rock salt-type GaN:Mg,Ti (8.33% Mg, 8.33% Ti, relative to all cations), relaxed lattice parameters and positions (zero stress), one Ga40Mg4Ti4N48 SQS, no configurational averaging
functional: r²SCAN+rVV10
Q_Bader(Ga), mean: 1.75 e
Q_Bader(Ti), mean: 2.11 e
Q_Bader(Mg), mean: 1.72 e
Q_Bader(N), mean: -1.78 e

wurtzite GaN with Zn on 8.33% of the cation sites and Si on 8.33% of the cation sites, stress-free, one quasi-random Ga40Zn4Si4N48 cell
functional: r²SCAN+rVV10
average Born dynamical charge of N transverse to the c axis: -2.63 e
mean Z*33 of N (3 ∥ c): -2.76 e

a-InGaZnO4 (low density, 5.24 g/cc), In atom (bonded to 5 O at 2.10 to 2.19 Å), quenched, defect-free, sample ID 5
functional: HSE06 on r²SCAN geometries
remark: such values missed their lab check, which had only other elements; a learned potential made the glass
¹¹⁵In quadrupole coupling C_Q (eQV_zz/h): -156 MHz

amorphous In-Ga-Zn oxide (In:Ga:Zn = 3:1:2), O atom (bonded to 2 In and 2 Zn at 1.95 to 2.22 Å), defect-free, quenched sample 6
functional: r²SCAN with semicore states
remark: such values missed their lab check; a learned potential made the glass; the sign means little, as η is near 1
C_Q (e²qQ/h) of ¹⁷O: 1.60 MHz

non-crystalline HfO2 carrying 6.7 fluorine atoms per nm² of surface, surface F atom (bonded to 2 Hf; 1.6 Å below the surface's top heavy atom; one of 7 alike)
functional: r²SCAN ΔSCF on r²SCAN+rVV10 geometries
remark: its lab check passed, but had no case like this; one small patch, and a learned potential made the glass; the surface is metastable, as it has a lower form
F 1s BE (vs. E_vac, one-point calibration to experiment): 691.22 eV

HF-adsorbed hydroxylated hexagonal La2O3(0001) (0.8 HF nm⁻², rearranged OH termination), simulation cell with a 1.20 nm² cross-section parallel to the surface
functional: r²SCAN+rVV10
remark: a rebuilt layer, which a real surface needn't reach; from a provisional projection
initial-state average ICOHP of the back bonds to O left unbroken, for surface La that gains 1 added F neighbors: -3.38 eV
⟨ICOHP⟩ of intact La–O backbonds, after modification, surface La with 1 added F: -3.19 eV

theta-aluminum(III) oxide in C2/m, Al vacancy defect (VAl), charge -2, spin 1/2, on the Al site with 4 O at a mean 1.77 Å, about Cs symmetry, nucleus: O with 4 Al at 1.80 to 2.07 Å, 2.62 Å from the atom with the most spin, mean of 2 alike
functional: DD-PBE0 on HSE06 geometries
¹⁷O hyperfine coupling (Axx + Ayy + Azz)/3: -7.64 MHz
electron–nuclear dipolar coupling constant T for ¹⁷O (A∥ = A_iso + 2T): -5.27 MHz
CQ(¹⁷O): -0.96 MHz
Voronoi spin population of the atom: 0.027 electrons

bare Mo(110) surface versus an amorphous Si3N4 surface with 4.3 NH2 per nm² and 4.3 NH per nm², initial uptake of Mo(CO)6 after the inhibitor CF3COOH (100 Pa; a layer with a one-molecule gap in each cell wherever it stays), partial pressure of the precursor: 10 Pa
functional: transition-state theory on rev-vdW-DF2//r²SCAN+rVV10 (no better than guessing on published processes)
remark: this method missed its lab check on sticking probabilities; first steps on ideal surfaces, not a film's selectivity; one patch of a glass that a learned potential made; the slab has a lower form; this approach missed its lab check on selectivity; uptake on Mo(110) is rough; uptake on Si3N4 may be too high
log10 of the uptake rate ratio of Mo(110) to Si3N4 at 150 °C: 5.1
log10 of the uptake rate ratio of Mo(110) to Si3N4 at 250 °C: 4.3
log10 of the uptake rate ratio of Mo(110) to Si3N4 at 350 °C: 3.4

N atom with a dangling bond and two back bonds to Si near the boundary between nitridated SiO2 and the (001) Si substrate, 1.9 Å into the amorphous SiO2 from interface 2, total charge +1, reaction: N-H → bare N + H in a nearby bond
functional: HISS
remark: one path at one site in one model; a carrier stays in the bands, so the reacting atoms have another charge; not checked against measurements
activation energy of the forward reaction: 4.29 eV
energy of the transition state relative to the final state: 1.04 eV
reaction energy: 3.24 eV

first saddle point along the path for aqueous-phase Si–N cleavage by OH⁻ in a Si(NH2)2(OH)–NHSiH3 cluster representing silicon nitride, 3 further explicit waters, etchant at 1 mol/L, associative path; at this point: Si-O forms
functional: B3LYP-D4/C-PCM
distance between the central Si and the leaving N: 1.757 Å
imaginary-mode frequency νi (magnitude): 154 1/cm
Si···O distance for the bond being formed: 2.429 Å
∠(forming bond, bond to LG): 175 degrees

w-Al0.75Sc0.25N:Y with Y at 2.08% of cation sites, fully relaxed, single Al35Sc12YN48 SQS, single domain
functional: DFT-PBEsol
remark: the same calculation in r2SCAN+rVV10 missed its lab check
piezoelectric tensor component d33: 18.7 pm/V
piezoelectric tensor component d31: -7.0 pm/V
piezoelectric tensor component d15: -3.2 pm/V
d33,f (clamped film, along c): 10.64 pm/V

dissociation of adsorbed CH3CH into CH3C* and H* on Si-terminated t-MoSi2(112) (tetragonal)
functional: RPBE//rev-vdW-DF2
transition-state energy relative to the adsorbed reactant: 0.82 eV

low quartz (silicon(IV) oxide), N incorporated on the O sublattice (NO), charge 0, spin 1/2, about C1 symmetry, nucleus: O with 2 Si at 1.61 to 1.62 Å, 2.74 Å from the atom with the most spin
functional: hybrid DFT (HSE06)
¹⁷O hyperfine coupling (Axx + Ayy + Azz)/3: -0.15 MHz
electron–nuclear dipolar coupling constant T for ¹⁷O (A∥ = A_iso + 2T): -1.79 MHz
CQ(¹⁷O): -5.26 MHz
quadrupolar asymmetry parameter ηQ: 0.13
Voronoi spin population of the atom: 0.008 electrons
net p-electron spin within the atom's projector augmented-wave sphere: 0.007 electrons

reaction Al(C2H5)2(EtCp)* → Al(C2H5)2* + (EtCp)* on Al/Co-terminated CoAl(110)
functional: optB88-vdW//rev-vdW-DF2
remark: the same calculation in rev-vdW-DF2 missed its lab check
transition-state energy relative to the adsorbed reactant: 0.54 eV
apparent activation energy relative to the gas-phase reactant: -2.28 eV

N_O defect in a-In-Zn-O (In/Zn = 5/1), mean across sites
functional: DD-PBE0
remark: a learned potential made the glass; not checked against measurements, and a related check on crystals missed; a single hole may be bound too weakly
charge-state transition level (+/0) under the CBM: 0.37 eV
charge-state transition level (0/-) under the CBM: 0.45 eV
charge-state transition level (+/0) referenced to the VBM: 2.14 eV
charge-state transition level (0/-) referenced to the VBM: 2.06 eV

non-crystalline In-Zn oxide of metal composition In:Zn = 2:1, In atom (bonded to 6 O; 2.94 Å from the defect) at interstitial H (charge +1; as a hydroxyl; nearest metals Zn at 2.4 Å, Zn at 2.5 Å, In at 2.6 Å, In at 2.7 Å and In at 2.9 Å)
functional: DFT (r2SCAN)
remark: not checked against measurements; a learned potential made the glass; without the cell's charged background, about 0.2 eV higher per unit of positive charge; with the core hole its sign may differ
initial-state In 1s core-level binding energy shift relative to the In average in the defect-free film: -0.29 eV
In 1s binding energy shift without final-state effects, relative to the same atom in the absence of the defect: 0.11 eV

a free-standing (111) film of 5 cation layers cut from monoclinic (P21/c) ZrO2, with 1 H2O taken up on each face per 49 Å² cell
functional: r²SCAN on r²SCAN+rVV10 geometries
remark: not checked against measurements
energy with respect to the bulk monoclinic (P21/c) phase and isolated H2O at 0 K: 254.3 meV per cation

a-InGaZnO (In:Ga:Zn = 1:3:6), O atom (bonded to 2 Ga and 1 Zn; 3.10 Å from the defect) at interstitial H (charge -1; as H on metal; nearest metals Zn at 1.6 Å, Ga at 2.4 Å, Zn at 2.8 Å, Zn at 2.9 Å and Zn at 3.0 Å)
functional: DFT (r2SCAN)
remark: such values missed their lab check; a learned potential made the glass; usually not the lowest form at this charge
C_Q (e²qQ/h) of ¹⁷O: 5.35 MHz
ηQ: 0.54

gaseous WOCl2, name: dichlorooxotungsten
functional: B2GP-PLYP-D3(BJ)//ωB97X-D3(BJ)
remark: the singlet is spin-contaminated, so the true gap may differ much; a ground state's spin is unsure
ΔE(triplet → singlet) excluding zero-point energy: 0.04 eV

InP:Cd (F-43m, N_Cd = 7.3×10²⁰ cm⁻³, 3.7% of In sites), neutral dopants in a periodic supercell, lattice constants fixed at the undoped r2SCAN+rVV10 values, without SOC
functional: LAK on r²SCAN geometries
remark: not checked against measurements
Fermi velocity relative to that of the undoped band, corrected for supercell zone folding: 0.98
band-unfolding weight on the Fermi surface: 90 %
Cd character of the band at the Fermi surface: 3.8 %
contribution of the replaced host atom to the band at the Fermi surface before doping: 1.0 %

supported Ir_2 cluster on bare TiN(100), lowest-energy isomer identified, without surface reaction
functional: RPBE
remark: the same calculation in r2SCAN+rVV10 missed its lab check
energy gain per atom on clustering of isolated adatoms (positive if clustering is favourable): 0.42 eV
energy cost of splitting off one atom as an isolated adatom: 0.83 eV
formation energy per atom with respect to bulk metal: 2.21 eV
binding energy per atom relative to free atoms (positive = bound): 4.32 eV

MoOBr(a) → MoO(a) + Br(a) on the Si-terminated (110) face of Mo3Si
functional: optB88-vdW//rev-vdW-DF2
remark: this method puts whole depositions too far uphill
reaction energy for separately adsorbed reactants and products: 0.56 eV

product complex of the gas-phase ligand exchange Ni(CH2CHCH2)Cp + AlH3 → NiH(CH2CHCH2) + AlH2Cp, spin-zero state
functional: ωB97X-D3(BJ)
Ni–C distance (bond broken in the reaction): 3.57 Å
Mayer bond order of the Ni–C bond broken in the reaction: 0.00
Al–H distance (bond broken in the reaction): 1.80 Å
Mayer bond order of the Al–H bond broken in the reaction: 0.43
r(Ni–H) for the bond made in the reaction: 1.54 Å
Ni–H Mayer BO (bond made in the reaction): 0.48

ion-pair production in the gas phase (e + SOCl → SO⁺ + Cl⁻ + e)
functional: PBE0-D3(BJ)//ωB97X-D3(BJ)
remark: not checked against measurements
thermochemical threshold at 0 K: 9.44 eV

IrAl(110) slab with one Si atom substituted at the Ir site 4.4 Å below its Al/Ir-terminated surface
functional: r²SCAN+rVV10 on rescaled rev-vdW-DF2 geometries
remark: the same calculation in rev-vdW-DF2 missed its lab check on pure metals
substitution energy of Si for Ir relative to bulk Si and bulk Ir: 3.30 eV

an extra C atom in amorphous WSi2, in one cell, at the highest saddle of the easiest endless path, with nearby atoms Si 1.84, W 1.97, W 2.18, W 2.45 Å away, without zero-point energy
functional: PBEsol on rescaled r²SCAN geometries
remark: not checked against measurements; a cell of the glass isn't fully settled; for H in metallic glasses such barriers are mostly above the measured ones; a learned potential made the glass
activation energy of permeation (per atom, from diamond): 2.49 eV
diffusion activation energy ED: 2.41 eV

ZnMe2 adsorbed on bare wurtzite ZnO(10-10), coverage 0.75 per nm², reacted: split into ZnCH3 (on O) and CH3 (on Zn), 1 Zn-C bond opened
functional: ωB97M-V//r²SCAN+rVV10
remark: not checked against measurements; other products may be lower
energy of reactive adsorption from the gas phase, negative for exothermic adsorption: -1.38 eV

HfO2/SiO2 on Si(110), O atom (bonded to 1 Si at 1.62 Å and 1 Hf at 1.95 Å with an angle of 143°; 2.0 Å into the amorphous SiO2 from the SiO2/HfO2 interface nearest the channel's upper face) in a stack
functional: PBEsol ΔSCF on HSE06 geometries
remark: atoms' shifts narrowly missed their lab check; one small model of the interface
shift in oxygen 1s binding energy from the average for atoms inside the amorphous SiO2 layer atop the channel: -0.98 eV
O 1s ΔBE (initial-state part, ref. mean BE inside a-SiO2 on the top side of the channel): -0.36 eV
final-state shift ΔE_final(O 1s) from the mean line inside the a-SiO2 on the upper channel surface: -0.62 eV

dissociation of adsorbed H2 into 2 H adatoms on Mo(110) at a Cp coverage of 1.7 nm⁻², 1.75 nm² of surface per periodic cell
functional: harmonic transition-state theory on rev-vdW-DF2
remark: this method missed its lab check on clean surfaces' barriers
base-10 logarithm of the forward reaction rate constant in s⁻¹ at 200 °C: 13.0
base-10 logarithm of the forward reaction rate constant in s⁻¹ at 300 °C: 13.1
base-10 logarithm of the forward reaction rate constant in s⁻¹ at 400 °C: 13.1
log₁₀(k_−1/s⁻¹), reverse step, per site with θ = 1 for each reacting adsorbate, T = 300 °C: 5.1
log10 of the reactive sticking coefficient at 300 °C, neglecting site blocking by the layer: 0.0

the gas-phase dissociative electron attachment e⁻ + W(C2Me2)(CO)4 → W(CO)4⁻ + MeC≡CMe, C2Me2: 2-butyne
functional: r²SCAN-D4//ωB97X-D3(BJ)
remark: not checked against measurements
thermochemical threshold at 0 K: 0.32 eV

non-crystalline In-Ga oxide of metal composition In:Ga = 3:1, In atom (bonded to 6 O at 2.12 to 2.23 Å), quenched, defect-free, sample ID 1
functional: HSE06 on r²SCAN geometries
remark: such values missed their lab check, which had only other elements; a learned potential made the glass
¹¹⁵In quadrupole coupling C_Q (eQV_zz/h): -32 MHz

B interstitial at the coincidence-site-lattice interface between tetragonal MoSi2(110) and Ti-terminated TiN(111), 1 solute per 0.71 nm², 4:9 surface unit cell match, twist angle 0.1°, TiN strain 0.9% and 0.6%
functional: DFT (r2SCAN)
remark: this method missed its lab check; an idealized interface, with no sites tried inside the TiN; the conductor would break within itself first
effect of solute on work of separation, per solute atom, Rice-Wang (positive = cohesion-enhancing, negative = embrittling), MoSi2-side fracture surface carrying the solute: 0.01 eV
change in Griffith work of interfacial separation due to the solute, per unit area, solute on the MoSi2 free surface after cleavage: 0.00 J/m2